Calculated properties

AgNaCdSiS4 (No. 82) by PBEsol → directionally averaged hole effective mass (harmonic mean) 1.183 m_e, shear modulus (VRH average) 15.01 GPa, Hill-averaged Young's modulus 41.14 GPa, C11 65.04 GPa, C12 47.28 GPa
Cd5HgS4Te2 (P1) by PBEsol (remark: doubtful: the gap is so narrow that the bands may be inverted) → directionally averaged hole effective mass (harmonic mean) 0.107 m_e
Sn5SiN8 (Pm) by r2SCAN (remark: doubtful) → directionally averaged hole effective mass (harmonic mean) 1.633 m_e
ZrPt2S6 (No. 12) by HSE06+D3(BJ) (remark: doubtful) → directionally averaged hole effective mass (harmonic mean) 0.856 m_e
SrCaSc2N2O2 (Pm) by rVV10 (remark: doubtful) → directionally averaged hole effective mass (harmonic mean) 1.479 m_e
InGaAl3Sb5 (No. 44) by r²SCAN+SOC → directionally averaged hole effective mass (harmonic mean) 0.128 m_e
LiNbPtZn (No. 216) by r2SCAN → directionally averaged hole effective mass (harmonic mean) 0.225 m_e
Sr4N2HI (No. 166) by optB88-vdW (remark: doubtful) → directionally averaged hole effective mass (harmonic mean) 3.021 m_e
Be2SeTe (No. 122) by PBEsol → directionally averaged hole effective mass (harmonic mean) 0.393 m_e, shear modulus (VRH average) 46.77 GPa, Hill-averaged Young's modulus 114.4 GPa, C11 114.1 GPa, C12 45.96 GPa
calcium orthogermanate (Ca2GeO4) (No. 70) by r2SCAN → directionally averaged hole effective mass (harmonic mean) 1.617 m_e
Sr4Li3AgAs4 (Imm2) by MS1 → directionally averaged hole effective mass (harmonic mean) 0.261 m_e
BaCaIn2Al2Te8 (No. 89) by r²SCAN+D4 → directionally averaged hole effective mass (harmonic mean) 0.612 m_e, frequency of the highest optical mode at Γ in the computed cell 324.1 1/cm, mixing enthalpy with respect to P4/nbm BaInAlTe4 and P4/nbm CaInAlTe4 3.091 meV per atom